## one H2 molecule on free-standing monolayer 1H-MoTe2 with a single Te site vacant in the top layer
HSE06-D3(BJ) on r²SCAN+rVV10 geometries results
remark: r2SCAN+rVV10 missed its lab check on the few such cases measured; one such state, which may not be the lowest
dissociative adsorption energy E_ads,diss, referenced to the gas-phase molecule: -1.08 eV

## one H2 molecule on free-standing pristine monolayer 1H-MoS2
rev-vdW-DF2 on r²SCAN+rVV10 geometries results
remark: r2SCAN+rVV10 missed its lab check on the few such cases measured; one such state, which may not be the lowest
dissociative adsorption energy E_ads,diss, referenced to the gas-phase molecule: 2.85 eV